Compound & System & Method & Local moment μ(Al(OH)) (within atomic spheres, t = 79.76 fs) [μ_B] & Local moment μ(Al(OH)) (within atomic spheres, t = 104.53 fs) [μ_B] \\
\hline
AlN(10$\bar{1}$0) terminated by one OH per surface Al atom and one H per surface N atom & recoil ejection of Al(OH) from the surface, single trajectory, recoil energy 15.55 eV, whole Al(OH) group kicked along the outward surface normal, 3 Al–N bonds to the surface, group's Al atom 2.16 Å below the topmost atom, 0.93 nm² cell, 0 K & r2SCAN molecular dynamics & 0.15 & 0.00 \\